AlCaLiF6 (P-31c), temperature: 300 by Boltzmann equation in r2SCAN -> r²SCAN-calculated mean κph at 300 K 4.6 W/m-K, smallest principal value of the lattice thermal conductivity tensor at 300 K from the Boltzmann transport equation with r²SCAN 4.53 W/m-K, max-to-min anisotropy ratio of the phonon thermal conductivity at 300 K from r²SCAN BTE calculations 1.08, ⟨Γ/ω⟩ (phonon BTE, r2SCAN, 300 K) 3.70 %, r2SCAN BTE coherent share of κ_lat at 300 K 14.00 % [experimental value: thermal conductivity 5.5 W/(m K) (single crystal)]